Computed values

In the lab, WO3 (P4/nmm) shows a = 5.25, c = 3.915 Å (α (tetragonal), phase stable 720 to 900 C). Calculations on WO3 [P4/nmm] with DFT-r2SCAN yield an a-axis length of 5.300 Å and a c of 3.970 Å.
With DFT-r2SCAN, we obtain for a N_O center in NaO4I [C2/c] (1/16 substitution) an a-axis length of 7.455 Å, a length of lattice vector b of 11.87 Å, a c of 5.297 Å, a mean distance between the dopant and the closest atom of 1.902 Å and a relative change in mean atomic volume of 1.190 %.
Calculations on a Si_P center (site 1 of 3) in Nb3AsP2 [C2] (12.5% Si substitution) with DFT-PBE yield an a-axis length of 4.810 Å, a length of lattice vector b of 11.51 Å, a c of 7.598 Å, an average of the 6 shortest interatomic distances from the doping site of 2.605 Å and a relative change in mean atomic volume of 0.537 %.
Calculations on ordered In0.5Al0.5Sb [P-4m2] with DFT-PBE yield an a-axis length of 4.538 Å and a c of 6.431 Å.